Formula	Symmetry	System	Theory	Remark	Result
Y6GeP2Se3	P-1	neutral native selenium interstitial (Se_i), 36-atom supercell, referenced to the pure elements	PET-OMat-S (machine-learned potential)	-	E_f 2.27 eV
HfZrNbN2	R3m	-	DFT-LDA	doubtful: it includes the strain energy of another functional's geometry	enthalpy of formation -1.66 eV/atom
Zr3TaN2	Cmcm	(100) surface, 11.4 Å film	HSE06 hybrid DFT	-	average DOS within approximately ±0.2 eV of the Fermi level 0.476 states/eV per atom
Mo6W3Nb	P21/m	-	SevenNet-l3i5 (machine-learned potential)	-	bulk modulus B 260 GPa
SrMg6In6	C2/m	neutral Mg vacancy (site 2 of 3), 26-atom cell, from the pure elements	HSE06 hybrid DFT	doubtful: it includes the strain energy of another functional's geometry	E_f 0.69 eV
(11-20)-oriented SnPb2SSe2 surface	P-3m1	d_slab = 4.2 Å	GGA-PBEsol	-	surface energy per unit area 0.25 J/m^2
Nb2MnGe	Ama2	-	HSEsol	doubtful: a missing or small moment may come from starting with too little spin, or none	volume per atom 14.5 Å³ per atom
rock-salt InAs	Fm-3m	S substituting for As, 1 in 16	r2SCAN meta-GGA	-	substitution energy -1.41 eV